Calculated properties

According to PBE, a neutral P interstitial in P6 Pb1 Sn2 Zn3 (P-4m2, tetragonal) (24-atom host supercell) (remark: doubtful) has a net spin magnetisation per cell of 0.228 μB and a largest local magnetic moment (spin contribution) of 0.022 μB. At the HSE06 level, a Pb atom occupying a Hf lattice site (next to 3 C and 3 N) in C1 Cr1 Hf2 N2 (P3m1, trigonal) (doped with 25% lead) shows a net spin magnetisation per cell of 4.945 μB and a largest local magnetic moment (spin contribution) of 2.346 μB. At the vdW-DF-C09 level, Cu substituting for Zn in ZnF2 (Pbcn) (12.5% Cu) shows a net spin magnetisation per cell of 1 μB and a largest local magnetic moment (spin contribution) of 0.707 μB. At the PBE level, a neutral Ga vacancy in In3GaN4 (P3m1) (32-atom cell) shows a net spin magnetisation per cell of 2.997 μB and a largest local magnetic moment (spin contribution) of 0.494 μB. At the r2SCAN level, a neutral As interstitial in InGaAs2 (P3m1) (36-atom cell) (remark: doubtful: the moment doesn't fit the electron count, so bands are partly filled on this k-mesh) shows a net spin magnetisation per cell of 0.751 μB and a largest local magnetic moment (spin contribution) of 0.134 μB. At the r2SCAN+D3(BJ)-ATM level, a Ga atom occupying a Sn lattice site in tin(IV) fluoride (I4/mmm, tetragonal) (on 1 of 5 sublattice sites) shows a net spin magnetisation per cell of 1 μB and a largest local magnetic moment (spin contribution) of 0.248 μB. At the mBJ level, a neutral Zn vacancy in MgZnO2 (R-3m) (28-atom cell) shows a net spin magnetisation per cell of 2 μB and a largest local magnetic moment (spin contribution) of 0.237 μB. At the PBE level, a N atom occupying an O lattice site (site 1 of 5) in triclinic magnesium pyroborate (doped with 10% nitrogen) shows a net spin magnetisation per cell of 1 μB. According to PBEsol, a neutral vacancy on the Mg sublattice in rutile magnesium fluoride (P4₂/mnm, tetragonal) (24-atom simulation cell, -2.4% equibiaxial strain parallel to (001)) has a net spin magnetisation per cell of 2 μB and a largest local magnetic moment (spin contribution) of 0.397 μB. According to r2SCAN, a neutral vacancy on the Mn sublattice in manganese dioxide (P4₂nm, tetragonal) (36-atom host supercell) has a net spin magnetisation per cell of 1.001 μB and a largest local magnetic moment (spin contribution) of 2.687 μB. At the r2SCAN level, a neutral vacancy on the Hf sublattice in Ba1 Hf2 O6 Sr1 (Cmmm, orthorhombic) (30-atom host supercell) shows a net spin magnetisation per cell of 4 μB and a largest local magnetic moment (spin contribution) of 0.661 μB. According to PBEsol, neutral antisite Mn on the Cd sublattice in Cd1 Mn1 Se2 (C2/m, monoclinic) (32-atom host supercell) has a net spin magnetisation per cell of 4.999 μB and a largest local magnetic moment (spin contribution) of 4.177 μB. At the LDA level, N substituting for O in stishovite (SiO2) (P42/mnm) (6.25% N) shows a net spin magnetisation per cell of 0.999 μB. At the AM05 level, a neutral vacancy on the P sublattice in Li2 O6 P1 Ta1 (R3, rhombohedral) (40-atom host supercell) (remark: doubtful) shows a net spin magnetisation per cell of 0.002 μB and a largest local magnetic moment (spin contribution) of 0.000 μB. According to r2SCAN, a Pb atom occupying a Sb lattice site in gadolinium antimonide (Fm-3m, cubic) (on 1 of 16 sublattice sites) (remark: doubtful) has a net spin magnetisation per cell of 112.1 μB. At the LDA level, neutral H in an interstitial position in manganese phosphorus trisulfide (C2/m, monoclinic) (30-atom host supercell) (remark: doubtful) shows a net spin magnetisation per cell of 0.015 μB and a largest local magnetic moment (spin contribution) of 3.917 μB. At the LDA level, a Li atom occupying a Zn lattice site in Al1 Ga1 O4 Zn1 (Imma, orthorhombic) (on 1 of 4 sublattice sites) shows a net spin magnetisation per cell of 0.976 μB and a largest local magnetic moment (spin contribution) of 0.106 μB. At the PBE level, a neutral vacancy on the Te sublattice (site 3 of 4) in Ge1 Sc4 Te7 (P-3m1, trigonal) (36-atom host supercell) (remark: doubtful: the moment doesn't fit the electron count, so bands are partly filled on this k-mesh) shows a net spin magnetisation per cell of 0.674 μB and a largest local magnetic moment (spin contribution) of 0.082 μB. According to PBE, Y substituting for Ca in anhydrite (CaSO4) (Cmcm) (25% Y) has a net spin magnetisation per cell of 0.969 μB and a largest local magnetic moment (spin contribution) of 0.329 μB. According to PBE+D4, an As atom occupying a S lattice site in Ga2 S1 Se1 (P6₃mc, hexagonal) (-1.5% (0001) epitaxial strain, dopant fraction 1/8) (remark: doubtful: the moment doesn't fit the electron count, so bands are partly filled on this k-mesh) has a net spin magnetisation per cell of 0.556 μB and a largest local magnetic moment (spin contribution) of 0.132 μB. According to PBE+D3, N substituting for O (4-fold site) in InAlO3 (R32) (16.7% N) has a net spin magnetisation per cell of 1 μB and a largest local magnetic moment (spin contribution) of 0.823 μB. At the optB88-vdW level, a Ni atom occupying a Li lattice site (site 2 of 2) in lithium hexafluoroferrate (P-31m, trigonal) (on 1 of 9 sublattice sites) shows a net spin magnetisation per cell of 16 μB and a largest local magnetic moment (spin contribution) of 4.050 μB. At the WC level, a neutral Zn-on-S antisite (site 1 of 3) in 6H-ZnS (P63mc) (36-atom cell) (remark: doubtful: a missing or small moment may come from starting with too little spin, or none) shows a net spin magnetisation per cell of 0.000 μB and a largest local magnetic moment (spin contribution) of 0.000 μB. According to MS2, a Cl atom occupying a S lattice site in chalcopyrite CuBS₂ (on 1 of 16 sublattice sites) has a net spin magnetisation per cell of 1 μB and a largest local magnetic moment (spin contribution) of 0.173 μB.